Simulation summary

| crystal | space group | case | theory | remark | highest Γ-point phonon frequency [cm-1] |
|---|---|---|---|---|---|
| rhombohedral CS14 | R-3m, no. 166 | at 3 gigapascals | BEEF-vdW | without LO-TO splitting | 1521 |
| orthorhombic AlB2InSb4 | Pmm2, no. 25 | - | GGA-PBEsol | without LO-TO splitting | 504 |